DFT results

Task: estimate the rev-vdW-DF2 result for CH3C(CH)N(ads) on CoSi2(110) with Co/Si termination.
Answer: shortest bond from adsorbate C to surface Si 1.96 Å, shortest bond from adsorbate C to surface Co 2.01 Å, shortest bond from adsorbate N to surface Si 1.81 Å, C-H bond length within the adsorbate 1.10 Å, longest C-C bond length within the adsorbate 1.50 Å and C-N bond length within the adsorbate 1.34 Å